Computed values

Formula; Space group; Case; Theory; Remark; Result
V3GaO8; P1, triclinic; -; rMS-RPBEl; -; maximum atom-resolved spin moment 0.991 Bohr magnetons
hexagonal perovskite barium nickelate; -; Si at the Ni position (Si_Ni), substitution level 1/6; DFT (PBEsol); -; ΔE_sub -5.84 eV
tantalum diarsenide (TaAs2); -; film with its surfaces parallel to the (101) planes, ca. 10 Å thick; r2SCAN meta-GGA; -; DOS within ~0.2 eV of E_F 0.418 states/eV per atom
Hf3Ti2Sb3; P6_3/mcm, hexagonal; neutral Hf-on-Ti antisite defect (Hf_Ti), supercell size: 32 atoms, reference: pure elements; rev-vdW-DF2; doubtful: it includes the strain energy of another functional's geometry; formation energy E_f 0.38 eV